Formula; Case; Theory; Remark; Zr 3d5/2 core-level shift with respect to the substrate line [eV]; Initial-state contribution to the Zr 3d5/2 core-level shift relative to the substrate peak [eV]; Zr 3d5/2 core-level shift from the substrate line (final-state part only) [eV]
bare monoclinic ZrO2(-111); "surface Zr atom (bonded to 6 O, and to I of the adsorbate; 1.4 Å below the adsorbate-free surface's top heavy atom; one of 4 alike) beside reacted TiI4 (split into I3Ti (on O and Zr) and I (on Zr)), coverage 0.75 per nm²"; r2SCAN ΔSCF on r2SCAN+rVV10 geometries; "its lab check passed, but had no case like this; other products may be lower; less sure for a transition metal in a compound"; 0.04; 0.15; -0.11